DFT results

r²SCAN run on CdAg₃Mg₂La₃ in Amm2 finished: ΔEf = -0.31 eV per atom
GGA-PBEsol run on K₃LuSi₂O₈H₂ in P1̄ finished: ΔEf = -2.44 eV per atom